Calculated properties

| Formula | Method | E$_{form}$ [eV/atom] | measured |
|---|---|---|---|
| AlB2-type zirconium diboride | MACE-MPA-0 (machine-learned potential) | -1.0 | formation enthalpy -322.59 kJ/mol (298 K) |